DFT results

Formula & Symmetry & System & Theory & Remark & Result \\
\hline
amorphous In-Ga oxide (In:Ga = 1:1) & - & O atom (neighbours Ga at 1.97 Å (which has 6 O), In at 2.14 Å (6 O), In at 2.23 Å (6 O), In at 2.47 Å (5 O); 3.54 Å from the defect) at an O vacancy holding one H (charge -1; as H on metal; the missing O was bonded to 3 In and 1 Ga; nearest metals Ga at 1.7 Å, In at 2.0 Å, In at 2.4 Å, In at 2.7 Å and In at 2.9 Å) & LAK ΔSCF on r²SCAN geometries & not checked against measurements; a learned potential made the glass; the structure isn't a minimum in HSE06; it may ionize in a larger cell; metals trap two of the electrons, and in HSE06 such forms are almost never as stable as charge +1; without the cell's charged background, about 0.2 eV higher per unit of positive charge & core-level O 1s binding-energy shift (relative to its element's mean in the defect-free film) -1.00 eV \\
monoclinic ZrO2 & P21/c & Rh on Zr's site, charge +2, spin 3/2, about C1 symmetry, nucleus: Zr with 7 O at 2.03 to 2.29 Å, 3.8 Å from the atom with the most spin & HSE06 & hardly checked against measurements for such a metal; a lower, rearranged state exists; the isotropic part is numerically unsure by about 3 MHz; the isotropic part lacks core polarization & principal ⁹¹Zr hyperfine value (smallest in size) 2.69 MHz; principal ⁹¹Zr hyperfine value (middle in size) 3.23 MHz; principal ⁹¹Zr hyperfine value (largest in size) 3.96 MHz \\
Re(0001) with 3.8 Cl per nm² on its terrace & - & etch step *ReCl2 + *Cl → ReCl3(g) (the Re is an adatom, and takes Cl from the terrace), 1.05 nm² cell & r²SCAN+rVV10 & the saddle covers only part of the step; the saddle may be that of another motion & Bader charge of the reacting Cl atom at the transition state -0.52 e \\
originally adsorbate-free amorphous InGaZnO4 following an uptake of 6.0 HBr per nm² & - & lateral cell area of 1.16 nm² & rev-vdW-DF2//r²SCAN+rVV10 & a rebuilt layer, which a real surface needn't reach; one patch of a glass that a learned potential made & shift of the vacuum level from the unmodified surface (against the potential deep in the slab) 0.15 eV \\
periclase (MgO) & - & nitrogen-vacancy pair (NO–VO), charge 0, spin 1/2, about C2v symmetry, nucleus: Mg with 5 O at 2.02 to 2.10 Å, 3.12 Å from the atom with the most spin, mean of 2 alike & DD-PBE0 on HSE06 geometries & the isotropic part lacks core polarization & isotropic ²⁵Mg hyperfine coupling a -12.0 MHz; axial ²⁵Mg hyperfine coupling b (A∥ = a + 2b) -1.42 MHz \\
cubic BN & - & nitrogen self-interstitial (N_i), charge +1, D2d symmetry, local vibrational mode: the only one, mainly a stretch of N-N & HSE06 at r²SCAN's lattice & - & harmonic wavenumber 1729 cm-1 \\
lone Sb ad-atom directly on InP(110), with no layer in between & - & - & transition-state theory on PBEsol with r²SCAN+rVV10's prefactor & the same calculation in r2SCAN+rVV10 missed its lab check on barriers & rate per path of hopping in the easiest direction (25 °C) 2.3e+08 s⁻¹; rate per path of hopping in the easiest direction (100 °C) 1.4e+09 s⁻¹; rate per path of hopping in the easiest direction (250 °C) 1.2e+10 s⁻¹; rate per path of hopping in the easiest direction (400 °C) 3.7e+10 s⁻¹ \\
CH3CH2OH adsorbed on Mo(110) precovered with 1.1 PhMe per nm² & - & simulation cell of 1.75 nm² in the surface plane & optB88-vdW//rev-vdW-DF2 & the same calculation in rev-vdW-DF2 missed its lab check on clean surfaces & adsorption energy (negative if bound) -0.90 eV \\